DFT results

Task: estimate the BEEF-vdW result for Zr3O (zirconium oxide) (P6322) (+1.5% equibiaxial strain in (11-20)).
Answer: calculated band gap E_g 0.00 eV

Task: estimate the HSE06+D3(BJ) result for C7H11NO5 (P-1) (-2% uniaxial strain along [010]).
Answer: calculated band gap E_g 3.89 eV

Q: What does HSEsol give for Na2CuCl3 (sodium copper chloride) (I4/mmm)?
A: The calculated band gap E_g is 2.97 eV.

Q: What does LAK give for gamma-TiAl (P4/mmm) (strained +4.5% in shear between [110] and [001])?
A: The calculated band gap E_g is 0.00 eV.
When unstrained TiAl (phase not stated) is measured, the band gap is 0 eV (metallic, no gap).

Task: estimate the SCAN result for HfTaC2 (hafnium tantalum carbide) (R-3m) (-3% equibiaxial strain in (10-10)).
Answer: calculated band gap E_g 0.00 eV

Task: estimate the HSE12 result for PbCd4Se5 (Imm2).
Answer: calculated band gap E_g 2.15 eV

Task: estimate the hybrid DFT (HSE06) result for Hf2InC MAX phase.
Answer: calculated band gap E_g 0.00 eV
When Hf2InC (P63/mmc) is measured, the band gap is 0 eV (211 MAX phase, a metal, no gap).

Q: What does r2SCANh give for Mo3WSe8 (molybdenum tungsten selenide) (Cm)?
A: The calculated band gap E_g is 1.61 eV.